First-principles data

We ran r2SCAN+rVV10 on K2NiAs2 in Cmcm and found that its mass density is 3.71 g/cm^3, its energy relative to the most stable decomposition products is -20 meV atom⁻¹ and its E_coh per atom is 3.10 eV/atom.